According to r²SCAN, the O_i defect in Ni7B3 [No. 186] has an interstitial oxygen binding energy of -0.54 eV, a change in cell volume induced by one extra oxygen atom of 12.8 Å^3 and a change in total magnetization of the cell upon insertion of one O atom of 0.00 μB.
According to r²SCAN, the O_i defect in MnFeCo6 [No. 38] has an interstitial oxygen binding energy of 0.49 eV, a change in cell volume induced by one extra oxygen atom of 9.9 Å^3 and a change in total magnetization of the cell upon insertion of one O atom of 0.21 μB.
According to r²SCAN+U, the O_i defect in Co2FeO4 [No. 74] has an interstitial oxygen binding energy of -1.38 eV, a change in cell volume induced by one extra oxygen atom of 8.4 Å^3, a change in total magnetization of the cell upon insertion of one O atom of 0.00 μB and a magnitude of the volume change on inserting one O atom of 8.36 Å^3.
According to r²SCAN, the O_i defect in ZnGa [No. 63] has an interstitial oxygen binding energy of 2.14 eV, a change in cell volume induced by one extra oxygen atom of 13.2 Å^3 and a change in total magnetization of the cell upon insertion of one O atom of 0.00 μB.
At the LDA level, the O_i defect in BaNi12B6 [No. 166] shows an interstitial oxygen binding energy of 1.28 eV, a change in cell volume induced by one extra oxygen atom of 8.1 Å^3 and a change in total magnetization of the cell upon insertion of one O atom of 0.00 μB.
According to r²SCAN, the O_i defect in Ti2TaC2 [No. 15] has an interstitial oxygen binding energy of 5.19 eV, a change in cell volume induced by one extra oxygen atom of -1.1 Å^3 and a change in total magnetization of the cell upon insertion of one O atom of 0.00 μB.
According to PBEsol, interstitial O in Zr3Zn3N [Fd-3m] has an interstitial oxygen binding energy of 5.25 eV, a change in cell volume induced by one extra oxygen atom of 0.5 Å^3 and a change in total magnetization of the cell upon insertion of one O atom of 0.00 μB.
According to r²SCAN, the O_i defect in Hf2Ti3N4 [No. 164] has an interstitial oxygen binding energy of 4.68 eV, a change in cell volume induced by one extra oxygen atom of 1.7 Å^3 and a change in total magnetization of the cell upon insertion of one O atom of 0.00 μB.